Computed values

aqueous CH2O2, singlet, protonated at carboxyl O; ligand, in any protonation state: formate by B3LYP-D4/C-PCM with 12 explicit outer waters → average number of H-bonds donated to outer-shell waters 1, mean number of HOH···solute hydrogen bonds from the outer waters 2.7
aqueous C6H10N3O2⁺, singlet, protonated at amine N and ring N ×2; ligand, in any protonation state: L-histidinate by B3LYP-D4/C-PCM with 12 explicit outer waters → average number of H-bonds donated to outer-shell waters 4, mean number of HOH···solute hydrogen bonds from the outer waters 3.7
singly charged CH₃N₄ cation in the aqueous phase, singlet, protonated at ring N ×2; ligand, in any protonation state: tetrazolate by B3LYP-D4/C-PCM with 12 explicit outer waters → average number of H-bonds donated to outer-shell waters 2, mean number of HOH···solute hydrogen bonds from the outer waters 0.7
aqueous-phase C₆H₆O₂, singlet, protonated at phenolic O ×2; ligand, in any protonation state: catecholate by B3LYP-D4/C-PCM with 12 explicit outer waters → average number of H-bonds donated to outer-shell waters 2, mean number of HOH···solute hydrogen bonds from the outer waters 3
hydrated C₆H₇O₇⁻ ion in solution, singlet, protonated at alcohol O and carboxyl O ×2; ligand, in any protonation state: citrate by B3LYP-D4/C-PCM with 12 explicit outer waters → average number of H-bonds donated to outer-shell waters 2, mean number of HOH···solute hydrogen bonds from the outer waters 7.3
hydrated H₂PO₂⁻ ion in solution, singlet; ligand, in any protonation state: hypophosphite by B3LYP-D4/C-PCM with 12 explicit outer waters → average number of H-bonds donated to outer-shell waters 0.0, mean number of HOH···solute hydrogen bonds from the outer waters 6
HPO₄²⁻ in water, singlet, protonated at phosphoryl O; ligand, in any protonation state: phosphate by B3LYP-D4/C-PCM with 12 explicit outer waters → average number of H-bonds donated to outer-shell waters 1, mean number of HOH···solute hydrogen bonds from the outer waters 9.3
singly charged C₄H₁₄N₃ cation in the aqueous phase, singlet, protonated at amine N; ligand, in any protonation state: diethylenetriamine by B3LYP-D4/C-PCM with 12 explicit outer waters → average number of H-bonds donated to outer-shell waters 2.3, mean number of HOH···solute hydrogen bonds from the outer waters 2
aqueous-phase C₅H₅N, singlet; ligand, in any protonation state: pyridine by B3LYP-D4/C-PCM with 12 explicit outer waters → average number of H-bonds donated to outer-shell waters 0.0, mean number of HOH···solute hydrogen bonds from the outer waters 1.3
aqueous-phase CH₄N₂O, singlet; ligand, in any protonation state: urea by B3LYP-D4/C-PCM with 12 explicit outer waters → average number of H-bonds donated to outer-shell waters 2.3, mean number of HOH···solute hydrogen bonds from the outer waters 3
aqueous C10H12N2O8⁴⁻, singlet; ligand, in any protonation state: ethylenediaminetetraacetate by B3LYP-D4/C-PCM with 12 explicit outer waters → average number of H-bonds donated to outer-shell waters 0.0, mean number of HOH···solute hydrogen bonds from the outer waters 13
aqueous C10H17N2O8⁺, singlet, protonated at amine N ×2 and carboxyl O ×3; ligand, in any protonation state: ethylenediaminetetraacetate by B3LYP-D4/C-PCM with 12 explicit outer waters → average number of H-bonds donated to outer-shell waters 3, mean number of HOH···solute hydrogen bonds from the outer waters 6.7
aqueous-phase HNO₃, singlet, protonated at O; ligand, in any protonation state: nitrate by B3LYP-D4/C-PCM with 12 explicit outer waters (remark: a structure keeps a stray imaginary mode; a species often fell apart among outer waters) → average number of H-bonds donated to outer-shell waters 1, mean number of HOH···solute hydrogen bonds from the outer waters 1
aqueous C3H4O4, singlet, protonated at carboxyl O ×2; ligand, in any protonation state: malonate by B3LYP-D4/C-PCM with 12 explicit outer waters → average number of H-bonds donated to outer-shell waters 2, mean number of HOH···solute hydrogen bonds from the outer waters 4
aqueous C7H5NO4, singlet, protonated at carboxyl O ×2; ligand, in any protonation state: dipicolinate by B3LYP-D4/C-PCM with 12 explicit outer waters → average number of H-bonds donated to outer-shell waters 2, mean number of HOH···solute hydrogen bonds from the outer waters 3.7